Computed values

Formula	Space group	Case	Functional	Direction-averaged hole mass from HSE06 [mₑ]
VHgO3	P-1	carriers: holes	HSE06 with spin-orbit coupling where it matters, averaged at 300 K, over all directions	0.88